Calculated properties

crystal, space group, system, method, remark, apparent carrier density from the size of the mean Hall coefficient at 295 K [×10²² cm⁻³], Hall mobility at 295 K per nm of mean free path [cm²/(V s)]
La₃Sn₅, "Cmcm, orthorhombic", "DFT-r2SCAN optimised structure, b0 < a0 < c0", PBEsol + Boltzmann transport with a constant mean free path, the same calculation in r2SCAN missed its lab check, 1.17, 2.01
LiNi₂Si, "Fm3̄m, cubic", structure optimized with r2SCAN, r2SCAN + Boltzmann transport with a constant mean free path, "this method missed its lab check; the bands' parts of the mean Hall coefficient nearly cancel, so unequal scattering could change even its sign", 54.9, 0.180